Computed values

Zr2CdN (Cmcm) was studied in HISS, where its density of states within about 0.2 eV of the Fermi level equals 0.315 states/eV per atom.
Within DFT-PBEsol, Sc2AgGa (Fm-3m) is found to have a density of states within about 0.2 eV of the Fermi level of 0.838 states/eV per atom and a mean Fermi velocity of 2.582 10⁵ m/s.
Sr3In2SnGe (Imm2) was studied in vdW-DF3-opt2, where its density of states within about 0.2 eV of the Fermi level equals 0.310 states/eV per atom.
Within DFT-PBEsol, Ba2In6BiSb (Amm2) is found to have a density of states within about 0.2 eV of the Fermi level of 0.421 states/eV per atom.
B19 VPt (Pmma) (+3% uniaxial strain along [001]) was studied in v2-sregTM, where its density of states within about 0.2 eV of the Fermi level equals 1.056 states/eV per atom and its mean Fermi velocity equals 3.073 10⁵ m/s.
Within DFT-r2SCAN, Cu3Cd (Pm-3m) is found to have a density of states within about 0.2 eV of the Fermi level of 0.274 states/eV per atom, a Drude plasma energy (mean over directions) of 9.283 eV and a resistivity times mean free path, ρλ (mean over directions) of 7.241 10⁻¹⁶ Ω m².
CaScB4 (P6/mmm) was studied in rev-vdW-DF2, where its density of states within about 0.2 eV of the Fermi level equals 0.220 states/eV per atom.
Al3Ni2 (Immm) (biaxially strained by -2% in the (100) plane) was studied in DFT-PBEsol, where its density of states within about 0.2 eV of the Fermi level equals 0.416 states/eV per atom, its energy relative to the unstrained cell equals 8.073 meV/atom and its mean in-plane stress, positive in tension equals -4.982 GPa.
Within WC, TaNbV4 (F-43m) (remark: doubtful: the average over energy may be far from the value at the Fermi level itself, and can even change the other way) is found to have a density of states within about 0.2 eV of the Fermi level of 1.505 states/eV per atom.
Within DFT-r2SCAN, PdAuCuSn2 (P3m1) is found to have a density of states within about 0.2 eV of the Fermi level of 0.272 states/eV per atom.
Within AM05, HfZnGa2 (P4/mmm) is found to have a density of states within about 0.2 eV of the Fermi level of 0.280 states/eV per atom and a mean Fermi velocity of 8.193 10⁵ m/s.
Co3PdSi4 (R3) was studied in DFT-r2SCAN, where its density of states within about 0.2 eV of the Fermi level equals 0.419 states/eV per atom.
Ni3In2Se2 (R-3m) (at 16 GPa) was studied in GAM, where its density of states within about 0.2 eV of the Fermi level equals 0.454 states/eV per atom.
Sc2CuAuC (P4/mmm) (under 4 GPa pressure) was studied in DFT-r2SCAN, where its density of states within about 0.2 eV of the Fermi level equals 0.491 states/eV per atom.
Within DFT-r2SCAN, ordered CuTe0.5S0.5 (Cmc21) is found to have a density of states within about 0.2 eV of the Fermi level of 0.221 states/eV per atom, a shear modulus (Hill average) of 13.26 GPa, a Young's modulus (Hill average) of 35.97 GPa, a Poisson's ratio (Hill average) of 0.356, a longitudinal speed of sound in a polycrystal of 3.213 km/s and a transverse speed of sound in a polycrystal of 1.519 km/s.
Within DFT-HSE06, GdIr2Ga2 (I4/mmm) (uniaxially strained by -2% along [001]) is found to have a density of states within about 0.2 eV of the Fermi level of 0.374 states/eV per atom, a spin polarisation near the Fermi level of -14.49 %, a largest spin moment on one atom of 7.148 μB, an energy relative to the unstrained cell of 3.841 meV/atom and a uniaxial stress, positive in tension of -3.316 GPa.
Within DFT-HSE06, Hf2Zn (I4/mmm) is found to have a density of states within about 0.2 eV of the Fermi level of 0.539 states/eV per atom and a mean Fermi velocity of 4.952 10⁵ m/s.
Within LDA (VWN), ZrTaTi2 (Fm-3m) is found to have a density of states within about 0.2 eV of the Fermi level of 2.061 states/eV per atom and a mean Fermi velocity of 3.140 10⁵ m/s.
BaCaZnCd (F-43m) (on the lattice of BaCaZnIn) was studied in r2SCAN+rVV10, where its density of states within about 0.2 eV of the Fermi level equals 0.788 states/eV per atom and its mean Fermi velocity equals 4.329 10⁵ m/s.
Within DFT-PBEsol, Nb3W (Pm-3n) is found to have a density of states within about 0.2 eV of the Fermi level of 1.211 states/eV per atom.
Within r2SCAN+rVV10+SOC, TaHfS3Se (P3m1) (using the VHfS3Se cell parameters) is found to have a density of states within about 0.2 eV of the Fermi level of 0.394 states/eV per atom.
Within rev-vdW-DF2, hexagonal Pd2Ge (biaxially strained by -3% in the (0001) plane) is found to have a density of states within about 0.2 eV of the Fermi level of 0.229 states/eV per atom, an energy relative to the unstrained cell of 9.906 meV/atom and a mean in-plane stress, positive in tension of -3.678 GPa.
RuCu4 (I4/mmm) was studied in SG4, where its density of states within about 0.2 eV of the Fermi level equals 0.680 states/eV per atom.
ZrZn2Ge (I4/mmm) was studied in HSEsol, where its density of states within about 0.2 eV of the Fermi level equals 0.349 states/eV per atom and its mean Fermi velocity equals 6.581 10⁵ m/s.